First-principles data

We ran perturbation theory (r2SCAN) on GeLi2Te3 (No. 36) and found that its electronic contribution to the dielectric constant as entered in AMSET is 6.7.
When Cd2HgS3 (No. 9) is calculated with perturbation theory (r2SCAN), the electronic contribution to the dielectric constant as entered in AMSET is 6.5.
We ran perturbation theory (r2SCAN) on CdGaSSb (No. 160) and found that its electronic contribution to the dielectric constant as entered in AMSET is 9.2.
We ran perturbation theory (r2SCAN) on BiCaO3 (No. 146) and found that its electronic contribution to the dielectric constant as entered in AMSET is 4.7.
When Si2TeSe2 (Cc) is calculated with perturbation theory (r2SCAN), the electronic contribution to the dielectric constant as entered in AMSET is 6.3.
When Cd2HgTe3 (No. 9) is calculated with perturbation theory (r2SCAN), the electronic contribution to the dielectric constant as entered in AMSET is 9.2.
When ordered Mg0.25Zn0.75Te (No. 121) (temperature: 300, bands: hse06, carriers: electrons, doping: 18) is calculated with perturbation theory (r2SCAN), the electronic contribution to the dielectric constant as entered in AMSET is 7.0.
When tin hexaselenohypodiphosphate (No. 14) (temperature: 600, bands: hse06, carriers: electrons, doping: 19) is calculated with perturbation theory (r2SCAN), the electronic contribution to the dielectric constant as entered in AMSET is 10.0.
We ran perturbation theory (r2SCAN) on CsSe3Te (No. 14) and found that its electronic contribution to the dielectric constant as entered in AMSET is 8.4.
When GaNbI8 (C2/m) (temperature: 600, bands: hse06, carriers: holes, doping: 19) is calculated with perturbation theory (r2SCAN+U), the electronic contribution to the dielectric constant as entered in AMSET is 4.9.
When Y3ScO6 (R-3) is calculated with perturbation theory (r2SCAN), the electronic contribution to the dielectric constant as entered in AMSET is 3.9.
We ran perturbation theory (r2SCAN) on In4P6S18 (No. 14) and found that its electronic contribution to the dielectric constant as entered in AMSET is 5.8.
When Mg2P4PbSi (No. 82) is calculated with perturbation theory (r2SCAN), the electronic contribution to the dielectric constant as entered in AMSET is 9.4.
When CuAu-I ordered InGaAs2 (P-4m2) is calculated with perturbation theory (r2SCAN), the electronic contribution to the dielectric constant as entered in AMSET is 12.6.
When N3PTh3 (No. 148) is calculated with perturbation theory (r2SCAN), the electronic contribution to the dielectric constant as entered in AMSET is 8.6.
We ran perturbation theory (r2SCAN) on lead metastannate (No. 148) and found that its electronic contribution to the dielectric constant as entered in AMSET is 5.8.
When FeSSb (No. 14) is calculated with perturbation theory (r2SCAN), the electronic contribution to the dielectric constant as entered in AMSET is 22.6.
When Ca2Ni3O8 (No. 12) is calculated with perturbation theory (r2SCAN+U), the electronic contribution to the dielectric constant as entered in AMSET is 6.8.
When Zn2Sn2SbP3 (C2) is calculated with perturbation theory (r2SCAN), the electronic contribution to the dielectric constant as entered in AMSET is 12.3.
We ran perturbation theory (r2SCAN) on ordered CdSe0.5S0.5 (No. 33) (temperature: 600, bands: hse06, carriers: electrons, doping: 19) and found that its electronic contribution to the dielectric constant as entered in AMSET is 5.9.
When MgSe3Zn2 (No. 9) is calculated with perturbation theory (r2SCAN), the electronic contribution to the dielectric constant as entered in AMSET is 5.6.
When CdCu2S3SiTe (No. 8) is calculated with perturbation theory (r2SCAN), the electronic contribution to the dielectric constant as entered in AMSET is 7.7.
We ran perturbation theory (r2SCAN) on Ge2S6Si (No. 15) and found that its electronic contribution to the dielectric constant as entered in AMSET is 5.4.
When Bi2O2Sr5 (No. 123) is calculated with perturbation theory (r2SCAN), the electronic contribution to the dielectric constant as entered in AMSET is 7.4.